Simulation summary

A copper-for-tungsten substitution in ReO3-type tungsten(VI) oxide (with 25% copper) was studied in PBEsol+DMFT (remark: doubtful: the result may have an error that comes from the set-up or the analysis), where its largest lasting moment of a d shell in the paramagnet equals 0.056 μB and its largest instantaneous moment of a d shell equals 0.835 μB.

Within PBEsol+DMFT, NbO8Sc2V [Amm2] is found to have a largest lasting moment of a d shell in the paramagnet of 0.000 μB and a largest instantaneous moment of a d shell of 1.472 μB.

Within PBEsol+DMFT, VS [Pnma] is found to have a largest lasting moment of a d shell in the paramagnet of 0.454 μB, a largest instantaneous moment of a d shell of 1.906 μB and a mass enhancement of the quasiparticles of 1.546.

Within PBEsol+DMFT, PdNi7 [R-3m] is found to have a largest lasting moment of a d shell in the paramagnet of 0.417 μB and a largest instantaneous moment of a d shell of 1.044 μB.

Within PBEsol+DMFT, Fe4HfMg [F-43m] is found to have a largest lasting moment of a d shell in the paramagnet of 0.963 μB and a largest instantaneous moment of a d shell of 1.982 μB.

Within PBEsol+DMFT, the (001) facet of TiAs (titanium arsenide) [P213] (slab thickness = 5.0 Å) is found to have a largest lasting moment of a d shell in the paramagnet of 0.146 μB, a largest instantaneous moment of a d shell of 1.600 μB and a mass enhancement of the quasiparticles of 1.198.

Within PBEsol+DMFT, a tungsten-for-molybdenum substitution in Al12Mo [Im-3] (1/4 substitution) is found to have a largest lasting moment of a d shell in the paramagnet of 0.072 μB and a largest instantaneous moment of a d shell of 1.690 μB.

Mo3W [Fm-3m] was studied in PBEsol+DMFT, where its largest lasting moment of a d shell in the paramagnet equals 0.078 μB and its largest instantaneous moment of a d shell equals 1.744 μB.

TiCr3CuTe8 [R3m] was studied in PBEsol+DMFT, where its largest lasting moment of a d shell in the paramagnet equals 3.320 μB and its largest instantaneous moment of a d shell equals 3.544 μB.

A neutral V-on-Hf antisite (site 1 of 3) in VHf3TaS10 [P3m1] (45-atom cell) was studied in PBEsol+DMFT, where its largest lasting moment of a d shell in the paramagnet equals 1.645 μB and its largest instantaneous moment of a d shell equals 2.173 μB.

A zinc-for-cobalt substitution in Co2FeGa [Fm-3m] (with 6.25% zinc) was studied in PBEsol+DMFT, where its largest lasting moment of a d shell in the paramagnet equals 2.554 μB and its largest instantaneous moment of a d shell equals 2.764 μB.

Within PBEsol+DMFT, AsCrTe (100) [Pca21] (slab thickness = 9.4 Å) is found to have a largest lasting moment of a d shell in the paramagnet of 3.581 μB and a largest instantaneous moment of a d shell of 3.767 μB.